First-principles data

| Formula | System | Functional | Remark | r(Cl_ads–Ti_surf) [angstrom] | Height along the surface normal, measured from the adsorbate-free slab's topmost heavy atom [angstrom] |
|---|---|---|---|---|---|
| clean (100)-oriented TiN surface | Cl atom (bonded to Ti of the surface; one of 2 alike) of intact adsorbed SOCl2, coverage 0.86 per nm² | r²SCAN+rVV10 | partly dissociated, with a bond stretched by over 18%; at best metastable, as a reacted form is lower | 2.50 | 2.5 |